Simulation summary

* monoclinic ZrO₂ (P2₁/c, No. 14), Ni_Zr center, net spin moment: 2 μB for charge -2, 1 μB for charge -3: DD-r2SCAN (remark: the host also self-traps holes; such values missed their lab check) vertical emission energy if radiative (hole capture at charge -3) 4.33 eV
* clean c-TaN(100) with a distorted structure, F atom (bonded to Si) of intact adsorbed SiF4, surface coverage 0.65 nm⁻²: r2SCAN ΔSCF on r2SCAN+rVV10 geometries (remark: its lab check passed, but had no case like this; the thin slab distorts; the surface is metastable, as it has a lower form; partly dissociated, with a bond stretched by over 18%; the slab is probably too thin, so it may be 0.4 eV off) core-level F 1s binding energy (from the Fermi level, calibrated to one measured line) 686.11 eV
* amorphous In-Ga-Zn oxide (In:Ga:Zn = 5:1:3), interstitial H (charge -1): r²SCAN (remark: not checked against measurements; a learned potential made the glass; without the cell's charged background, about 0.2 eV higher per unit of positive charge; with the core hole its sign may differ; some sites include a lasting rearrangement of the glass; most sites probably have a lower form) initial-state O 1s binding-energy shift (averaged over the O within 4 Å of the defect, relative to the same atoms without it, mean over 24 sites) -0.10 eV, initial-state O 1s binding-energy shift (averaged over the O within 4 Å of the defect, relative to the same atoms without it, lowest of 24 sites) -0.27 eV, initial-state O 1s binding-energy shift (averaged over the O within 4 Å of the defect, relative to the same atoms without it, highest of 24 sites) 0.05 eV
* alpha-quartz SiO₂, As_Si-Al_Si complex, net spin moment: 1 μB for charge -1, 0 μB for charge -2: r²SCAN (remark: one charge is never the lowest (negative U); the pair isn't bound at some charges; such barriers missed their lab check, and real ones can be far lower) classical capture barrier from the configuration-coordinate curves (electron capture at charge -1) 0.01 eV, Marcus capture barrier (electron capture at charge -1) 0.03 eV, Marcus capture barrier (hole capture at charge -2) 1.28 eV